First-principles data

the aqueous cleavage of the Sn-O bond of Sn(OH)3-OGa(OH)2(H2O) (a cluster model of an oxide of In, Ga, Zn or Sn, such as IGZO or ITO) by H2O2 (keeping its O-O bond), 3 further explicit waters, etchant at 1 mol/L, a path on which the metal first binds the new group / LC-ωPBE-D3(BJ)/SMD//B3LYP-D4 (remark: this method missed its lab check; includes the metal's uptake of water; the metal may hold too few waters; forms with a further bridge, which can be much lower, were left out) / ΔG$_{TS1}$ relative to the sum of the isolated reactants (Sn–O bond making, T = 25 °C) -29.8 kJ/mol / free energy of intermediate 1 (bond not yet cleaved, new ligand other than water bound to the metal) at 25 °C with respect to the separated reactants -57.3 kJ/mol / free energy of the hydrogen-transfer transition state TS2 with respect to the isolated reactants at 25 °C -45.9 kJ/mol
defect complex V_O + 2 H near the heterointerface of a monoclinic HfO$_2$(001) film on amorphous SiO$_2$, within monoclinic HfO$_2$, 5.9 Å away from interface no. 1 / HSE06 (remark: one site in one model; shallow levels aren't counted; the passivant doesn't stay bonded at the defect; its depth differs with its charge) / preferred charge state with E$_F$ at the top of the valence band of monoclinic HfO$_2$ 4 e / thermodynamically stable charge q with E$_F$ at E$_C$ of monoclinic HfO$_2$ -4 e
initially bare CoSi2(111), ending in a Si-Co-Si trilayer, after adsorbing 12.8 Cl per nm², 1.10 nm² cell / r2SCAN+rVV10 (remark: a rebuilt layer, which a real surface needn't reach) / average Bader charge before modification on lifted surface Si bonded to 3 added Cl 0.41 e / average Bader atomic charge after the modification, for lifted surface Si bonded to 3 of the added Cl 2.22 e
bixbyite yttrium(III) oxide, Al$_{Y}$-O$_{i}$ complex, charge +1, spin 1/2, on the Y site with 6 O at a mean 2.28 Å, about C1 symmetry, nucleus: O with 1 Al at 1.94 Å and 3 Y at 2.33 to 2.51 Å, 3.04 Å from the atom with the most spin / r2SCAN on HSE06 geometries (remark: this charge is never the stable one; in a test radical the isotropic part was over 25% off the all-electron value) / a$_{iso}$(¹⁷O) -3.25 MHz / anisotropic ¹⁷O hyperfine coupling constant b (A∥ = a + 2b) -4.02 MHz
the reaction SiH3CH3* → SiH2CH3* + H* on Si-terminated tetragonal WSi2(112) precovered with 6.4 Br per nm², 1.24 nm² cell / r2SCAN+rVV10//rev-vdW-DF2 (remark: the same calculation in rev-vdW-DF2 missed its lab check on clean surfaces' barriers; the layer has a lower arrangement that the search missed; the surface itself rearranges) / energy of the activated complex relative to the reactant in the gas phase 0.44 eV
amorphous In-Ga-Zn-O (In:Ga:Zn = 4:1:1), Ga atom (neighbours O at 1.80, 1.83, 1.84 and 1.96 Å; nearest metal In at 3.06 Å; 2.61 Å from the defect) at an O vacancy (charge +2; the missing O was bonded to 2 In and 1 Ga; nearest metals In at 2.5 Å, Ga at 2.6 Å, In at 2.6 Å, In at 3.2 Å and In at 3.5 Å) / r2SCAN ΔSCF (remark: not checked against measurements; a learned potential made the glass; without the cell's charged background, about 0.2 eV higher per unit of positive charge) / Ga 2p chemical shift in binding energy, referenced to the average of all Ga sites in the defect-free film 0.36 eV
bare tetragonal SrTiO3(001), TiO2-ended, ordered monolayer of the alcohol C8H18O (R-OH → RO* + H*, R = octyl, H* on a surface anion), 3.3 molecules/nm², 1 per cell / r2SCAN+rVV10 on rev-vdW-DF2 geometries (remark: not checked against measurements) / reaction energy per molecule relative to the uncoated surface and gas-phase molecules (negative = favorable) -2.16 eV
SiO$_2$(101) (α-cristobalite, 4.9 single silanols/nm²), band of the Zr-O stretch of OH bonded to Hf and Zr (mixed with the Hf-O stretch of O bonded to Hf and Zr; one mode per cell) at the reacting site after the step Zr-O-H* + Hf(NMe2)4 → Zr-O-Hf(NMe2)3* + HNMe2 (earlier: ZrCl4 binds at O-H and loses Cl as HCl, then H2O replaces the grafted group's Cl with OH, releasing HCl (three times)), lateral cell size 1.6 nm² / rev-vdW-DF2 (remark: not checked against measurements; the product may have lower forms; less sure, as it couples to atoms that were held) / I$_{IR}$ per cell (E ⊥ surface) 60 km/mol
monoclinic HfO2(010) between TiN(001) electrodes, Hf atom (bonded to 6 O at 2.14 to 2.48 Å and 1 Hf at 3.08 Å; 2.1 Å from the defect's centre; 3.1 Å into the monoclinic HfO2(010) from the electrode's outer plane) at an O vacancy (4.4 Å into the monoclinic HfO2(010) from the electrode's outer plane) in a stack / PBEsol ΔSCF on r2SCAN geometries (remark: atoms' shifts narrowly missed their lab check; one small model of the interface; the stack has a lower, rebuilt form; the oxide's binding energies are probably too high) / Hf 4f BE shift vs. HfF$_4$(g) (solid from E$_F$, gas from E$_{vac}$) -9.17 eV
bare 4H-SiC(11-20), etch step CH2F2(g) → CH2 (on 1 Si) + 2 F (each on 1 Si) (CH2F2 breaking its C-F bond), 1.07 nm² cell / r2SCAN+rVV10 (remark: not checked against measurements; its electronic state is in doubt) / reaction energy from the separated reactants to the product -3.78 eV
interstitial N at the coincidence interface of C54 TiSi2(001) with N-terminated TiN(111), solute coverage of one atom per 1.38 nm², surface unit cells matched 7:19, relative rotation 4.2°, -3.1% and -3.6% strain on TiN, a < b < c setting / PBEsol (remark: the same calculation in r2SCAN missed its lab check; an idealized interface, with no sites tried inside the TiN; may depend strongly on the coverage; the conductor would break within itself first; the fracture surfaces are metastable) / Δ(2γ_int) per solute atom in the Rice-Wang model, solute on the TiSi$_2$ fracture surface (negative = embrittling) -1.12 eV
copper in Fm-3m, germanium as a solute on the (111) face, substitutional Ge in the topmost Cu layer midway between close-packed steps (type B, triangular microfacet), Ge–Ge spacing 7.6 Å in the step direction, unreconstructed vicinal (332) with 11.7 Å terraces / PBEsol / height relative to the unrelaxed terrace 0.14 angstrom / shortest germanium-copper distance 2.51 angstrom